Simulation summary

Formula, Symmetry, Case, Method, Remark, A_iso(¹³C) [MHz], ¹³C anisotropic hyperfine parameter b (A∥ = a + 2b) [MHz]
4H-SiC, "P63mc, No. 186", "substitutional Pt on the Si site (PtSi), 4H polytype, charge +1, spin 1/2, on the hexagonal site of Si, about Cs symmetry, nucleus: C with 3 Si at 1.86 to 1.87 Å and 1 Pt at 2.07 Å, 2.07 Å from the atom with the most spin", r2SCAN on HSE06 geometries, in a test radical the isotropic part was over 25% off the all-electron value, 57.7, 24.0